1. elementary step cyclo[C(CHCH)CHCHCHCH]* + O* -> cyclo[C(CHCH)CCHCHCH]* + OH* on the Rh(211) surface: r²SCAN+rVV10//rev-vdW-DF2 (remark: the same calculation in rev-vdW-DF2 missed its lab check; the slab's lower magnetic state isn't used) activation energy relative to the separately adsorbed reactants 1.00 eV
2. gaseous Mo(OH)3, name: trihydroxomolybdenum: ωB97M-V//ωB97X-D3(BJ) ΔE<sub>relax</sub> (anion, neutral geometry → anion geometry) -0.20 eV